* interstitial hydrogen in low-density amorphous InGaZnO<sub>4</sub> (5.53 g/cm³), 168-atom cell, configuration 8: HSE06 + transition-state theory with r2SCAN prefactors (remark: a learned potential made the glass; the activation energy is too high, to judge by measurements) log10 of the defect diffusivity in cm²/s, charge +1, 100 °C -19.9, log10 of the defect diffusivity in cm²/s, charge +1, 200 °C -15.9, log10 of the defect diffusivity in cm²/s, charge +1, 300 °C -13.2, log10 of the defect diffusivity in cm²/s, charge +1, 400 °C -11.4